Simulation summary

Formula, Space group, Case, Theory, Remark, E_vac − E_CBM [eV]
MoFeO4Cl, P4/nmm, "2D slab, 2 layers", TASK, not the ground state, 6.59